Computed values

r2SCAN+rVV10 run on CsCuCrTe2Se in P21/m finished: atomic volume = 28.8 Å3/atom
r2SCAN+rVV10 run on Ba2Sr3LaTe6 in C2/m finished: shear modulus G = 22.3 GPa, elastic modulus = 56.0 GPa, Poisson's ratio = 0.26, ρ = 5.23 g/cm³, bulk modulus under hydrostatic loading = 38.4 GPa, universal anisotropic index = 1.7
r2SCAN run on Y5Sn3Se in P63/mcm finished: atomic volume = 26.9 Å3/atom
r2SCAN+rVV10 run on La5GeBi2 in Pbam finished: mean La Bader volume = 28.1 Å³, mean Ge Bader volume = 36.6 Å³, mean Bi Bader volume = 43.7 Å³
r2SCAN+rVV10 shifted to the HSE06 gap run on KNa4GeAs3 in Pnma finished: refractive index n (λ → ∞) = 2.66, ε_∞ = 7.09, index of refraction at 589 nm = 3.28, zero-frequency electronic birefringence Δn(0) = 0.652, refractive-index anisotropy at 589 nm = 1.264, absorption threshold for vertical transitions at α = 1 μm⁻¹ = 1.68 eV
r2SCAN run on La2Rh4Ge3Si in P-4m2 finished: reflectivity at 450 nm = 45 %, reflectivity at 550 nm = 44 %, reflectivity at 633 nm = 50 %, reflectivity at 650 nm = 52 %
r2SCAN+rVV10 run on Th2Ga2Te in R-3m finished: mean Th Bader volume = 25.8 Å³, mean Ga Bader volume = 20.5 Å³, mean Te Bader volume = 36.8 Å³
r2SCAN run on La2PdPtSn4 in Pm finished: Pd–Sn nearest-neighbor distance = 2.62 Å, Pt–Sn nearest-neighbor distance = 2.62 Å, La–Sn nearest-neighbor distance = 3.34 Å
r2SCAN run on Sc2RuC2 in P4/mbm finished: average interband dielectric loss factor ε″ over the 800–2500 nm band = 22
r2SCAN run on Pd4AuZn5 in P4/mmm finished: optical absorption per unit volume of a small spherical particle in water between 400 and 700 nm = 30 μm²/μm³, optical absorption per unit volume of a small spherical particle in water between 700 and 1350 nm = 3.1 μm²/μm³
r2SCAN+rVV10 shifted to the HSE06 gap run on ZrSn2Se4 in Pbam finished: calculated onset–gap separation (E_onset − E_gap) = 0.09 eV, absorption threshold for vertical transitions at α = 10 μm⁻¹ = 2.07 eV, ideal solar cell efficiency for a 0.5 μm thick absorber with direct absorption only = 27.6 %
r2SCAN+U run on Cs2Mn(SO4)F3 in P21/c finished: bulk elastic modulus = 29 GPa